Simulation summary

| formula | system | method | remark | intrinsic-atomic-orbital (IAO) charge of Si (ground state) [e] |
|---|---|---|---|---|
| SiO2 on Si(001) | Si atom (bonded to 3 Si at 2.34 to 2.39 Å; 0.0 Å from the defect's centre; 0.8 Å into the Si from the interface) at a Si dangling bond (backed by three Si, a centre of the Pb family) (charge -1; 0.8 Å into the Si from the interface) in a stack | HSE | one small model of the interface | -0.39 |